DFT results

Formula, Symmetry, System, Method, Result
PbGeS2, P2_1/c, "temperature: 600, bands: hse06, carriers: electrons, doping: 19", phonons at Γ and the response to a field (r²SCAN+rVV10), static dielectric constant used in AMSET 30.7; effective energy of the polar optical phonons 24 meV
Ca9Sn3Si4O16I8, P1, -, HSE06, calculated electronic band gap Eg with SOC included 3.59 eV
Zn3Al, P-6m2, -, r2SCAN, mean atomic volume 14.9 Å3/atom
Na2AgAuSe2, C2/m, -, r2SCAN, K0 25 GPa
CuFe2InSe4, I-42m, -, r2SCAN, mean atomic volume 23.5 Å3/atom
NiAs-type magnesium polonide, P6_3/mmc, -, r²SCAN+rVV10, formation energy from the elements -0.72 eV atom⁻¹
Ra3PbO, P6_3/mmc, "temperature: 300, doping: 18", scattering in proportion to the density of states in r²SCAN with spin-orbit coupling, thermopower at 300 K for electron doping of 10¹⁸ cm⁻³ (scattering rate ∝ DOS) 96 μV K⁻¹; Seebeck coefficient at 300 K and a hole concentration of 10¹⁸ cm⁻³ with a scattering rate proportional to the density of states 144 μV K⁻¹
Ta2Ru4ZnSn, P4/mmm, element: Sn, harmonic phonons in HSE06 (as a correction to r²SCAN's), "minimum Γ-point optical mode frequency with the HSE06 hybrid functional (imaginary modes negative) 129 1/cm; HSE06 highest zone-center phonon frequency without the non-analytical correction 249 1/cm; lowest phonon frequency at cell-doubling wavevectors (HSE06, negative if imaginary) 85 1/cm; HSE06 imaginary soft-mode frequency (most negative value, 0 if none) 0 1/cm; maximum phonon frequency (HSE06) 282 1/cm; average phonon frequency (HSE06) 182 1/cm"